We ran rev-vdW-DF2 on cyclic C(C(C)(CH₂))CCHC(CH₃)(O)CHCH adsorbed on Ru(10-11) and found that its shortest bond from adsorbate C to surface Ru is 2.12 Å, its shortest bond from adsorbate O to surface Ru is 2.09 Å, its longest C-C bond length within the adsorbate is 1.53 Å and its C-O bond length within the adsorbate is 1.48 Å.